DFT results

NpAuKTe$_3$ (Cmcm, no. 63) | r2SCAN+rVV10 | magnetic moment: 0.0 μB/atom